Computed values

optB88-vdW//rev-vdW-DF2 run on the reaction Rh(cyclo[C(CHCH3)CHCHCHCH])(chd)* → Rh(chd)* + cyclo[C(CHCH3)CHCHCHCH]* on Rh(100), chd: 1,3-cyclohexadiene (remark: the same calculation in rev-vdW-DF2 missed its lab check; a bond is so stretched that an adsorbate may be little more than its pieces; an adsorbate's ring lies on the surface, and has nearly left its metal; the barrier may be far too high, as the path may not begin at the reactant's lowest pose; the path may not begin at the reactant's pose; DFT didn't follow the whole path) finished: barrier height from the adsorbed reactant to the transition state = 0.43 eV
optB88-vdW//rev-vdW-DF2 run on Ir(CH2CHCH2)2* → Ir(CH2CHCH2)(CH2CHCH)* + H* on Ir(100) (remark: the same calculation in rev-vdW-DF2 missed its lab check) finished: barrier height from the adsorbed reactant to the transition state = 0.45 eV
r2SCAN+rVV10//rev-vdW-DF2 run on SiH3CH3* → CH3* + SiH3* on tetragonal WSi2(112) (Si-terminated) with 6.4 Br/nm² preadsorbed, 1.24 nm² of surface per periodic cell (remark: the same calculation in rev-vdW-DF2 missed its lab check on clean surfaces' barriers; the surface itself rearranges; the layer has a lower arrangement that the search missed; the layer rearranges into a higher form than its reference, and a lower one may exist; only an estimate, as no saddle converged) finished: barrier height from the adsorbed reactant to the transition state = 2.66 eV
rev-vdW-DF2 run on reaction Ru(CH3)Cp(CO)2* → Ru(CH2)Cp(CO)2* + H* on Ru(0001) precovered with 10.1 H per nm², 1.59 nm² of surface per periodic cell (remark: this method missed its lab check on clean surfaces' barriers; the search may have missed a lower arrangement of the layer) finished: barrier height from the adsorbed reactant to the transition state = 0.51 eV, TS energy vs. gas-phase reactant = -2.00 eV, coverage-induced shift of the transition-state energy from its clean-surface value, both relative to the gas phase = 0.52 eV
rev-vdW-DF2 run on surface reaction RuO4_ad → RuO3_ad + O_ad on Al-terminated RuAl(100) in the presence of 16.7 coadsorbed H per nm², 1.07 nm² of surface per periodic cell (remark: this method missed its lab check on clean surfaces' barriers; the surface itself rearranges; the layer rearranges into a higher form than its reference, and a lower one may exist; the saddle has no imaginary mode on a rigid slab) finished: barrier height from the adsorbed reactant to the transition state = 0.94 eV
RPBE//rev-vdW-DF2 run on TiCl4* → TiCl3* + Cl* on Si-terminated C54-TiSi2(111) with 17.6 H/nm² preadsorbed, 1.36 nm² of surface per periodic cell (remark: the surface itself rearranges; the layer has a lower arrangement that the search missed; the barrier may be too high, as the path starts above the reactants' lowest state; the search may have missed a lower arrangement of the layer; may include a further rebuilding of the surface; the reactant is unbound in this method, so this means little) finished: barrier height from the adsorbed reactant to the transition state = 1.00 eV
optB88-vdW//rev-vdW-DF2 run on the reaction Ni(acac)2* → Ni(CH3C(O)CHC(CH2)O)(acac)* + H* on Ni/Si-terminated NiSi(111) precovered with 3.9 CH3 per nm², 1.54 nm² cell, acac: acetylacetonate (remark: the same calculation in rev-vdW-DF2 missed its lab check on clean surfaces' barriers) finished: barrier height from the adsorbed reactant to the transition state = 1.17 eV
optB88-vdW//rev-vdW-DF2 run on the reaction Cu(acac)2* → Cu(acac)* + acac* on Al-terminated θ-CuAl2(001) precovered with 1.6 CH3CH(CH2)CH3 per nm², 1.83 nm² cell, acac: acetylacetonate (remark: the same calculation in rev-vdW-DF2 missed its lab check on clean surfaces' barriers; the surface itself rearranges; a bond is so stretched that an adsorbate may be little more than its pieces; the layer rearranges into a lower form than its reference; an adsorbed state may be short-lived; it may split as it lands; counts from the reactant's rearranged layer) finished: barrier height from the adsorbed reactant to the transition state = 0.04 eV